Computed values

PBE0-D3(BJ)//ωB97X-D3(BJ) predicts that the gas-phase dissociative electron attachment e⁻ + Cu(hfac) → Cu⁻ + hfac (hfac: hexafluoroacetylacetonato) (remark: not checked against measurements) has a thermochemical onset at 0 K of 2.52 eV.